vdW-DF3-opt2 gives Au2BiIn2Sn (R3m) a mean density of states in a window of roughly ±0.2 eV centred on E_F of 0.367 states/eV per atom. HSE06 gives CHf2In (R3m) a mean density of states in a window of roughly ±0.2 eV centred on E_F of 0.195 states/eV per atom and an average v_F of 7.491 10⁵ m/s.